1. Pnnm InS(100) on Pm-3m SrTiO3(110): r²SCAN+rVV10 with HSE06 band edges valence offset (film less substrate) 0.923 eV, conduction offset (film less substrate) -0.525 eV
2. molybdenum in aluminum at 450 K: DFT (r2SCAN) volume added per dissolved atom -2.62 Å³
3. tetragonal InGaAs$_2$ (112) [zincblende (110)]/monoclinic lead sesquioxide (10-1): r²SCAN+rVV10 work of separation 1.49 J/m², shortest distance across 1.81 Å, interface dipole -0.0282 eV
4. Ca1 F4 Sn1 in P4/mmm, tetragonal: DFT (r2SCAN) magnetic moment 0.00 μB/atom
5. orthorhombic disilicon dinitride oxide (110)/cubic silicon (110) heterojunction, fit 2: r²SCAN+rVV10 with HSE06 band edges valence offset (film less substrate) -2.59 eV, conduction offset (film less substrate) 2.95 eV
6. Pm-3m YAg(110) on P-3m1 Ge2Sb2Te5(0001): r²SCAN+rVV10 with HSE06 band edges (remark: this method failed a lab check: a barrier's change between two metals on one substrate) electron barrier -0.211 eV, hole barrier 0.544 eV
7. monoclinic Al$_2$Ge$_2$O$_7$ (110)/cubic cesium lead bromide (110): r²SCAN+rVV10 work of separation 0.681 J/m², shortest distance across 2.23 Å, interface dipole -0.321 eV
8. monoclinic Cu$_2$SiS$_3$ (010)/tetragonal copper gallium sulfide (110) heterojunction: r²SCAN+rVV10 with HSE06 band edges valence offset (film less substrate) 0.403 eV, conduction offset (film less substrate) 0.725 eV
9. osbornite (TiN): DFT (r2SCAN) strain at the best match to 4H-SiC(0001) that keeps its symmetry 2.8 %, smallest cell that fits 4H-SiC(0001) within 2% 98 Å², strain at the best simple match to 4H-SiC(0001) that keeps its symmetry 2.8 %, strain at the best simple match to 4H-SiC(0001) 2.8 %
10. ReTa on amorphous HfO2: DFT (r2SCAN) (remark: a learned potential made the glass) work function of the parted electrode 4.03 eV, unrelaxed work of separation 3.49 J/m²
11. F-43m GaP(110) on P4mm BaTiO3(100): r²SCAN+rVV10 work of separation 0.734 J/m², shortest distance across 1.98 Å, interface dipole 0.461 eV
12. a-Si$_{0.9}$P$_{0.1}$O$_{2.05}$/gallium nitride interface: r²SCAN with hybrid band edges (remark: a learned potential made the glass; this method failed a lab check: barrier for electrons) electron barrier 4.01 eV
13. 1L-gallium selenide/1L-antimony triiodide: r²SCAN+rVV10 with HSE06 band edges electron barrier from the lower sheet into the upper 0.673 eV
14. rhombohedral alumina (01-12)/hexagonal zinc oxide (10-10) heterojunction: r²SCAN+rVV10 with HSE06 band edges valence offset (film less substrate) -1.74 eV, conduction offset (film less substrate) 3.93 eV [lab value: the interface of ZnO with Al2O3: valence band offset 0 eV (in size, ZnO is Al-doped)]
15. film of monoclinic CuAl (10-1) on rhombohedral iridium trifluoride (0001): r²SCAN+rVV10 with HSE06 band edges (remark: this method failed a lab check: a barrier's change between two metals on one substrate) electron barrier 0.968 eV, hole barrier 2.26 eV
16. orthorhombic germanium selenide (001)/rhombohedral antimony telluride (0001) heterojunction: r²SCAN+rVV10 with HSE06 band edges valence offset (film less substrate) 0.00725 eV, conduction offset (film less substrate) 1.13 eV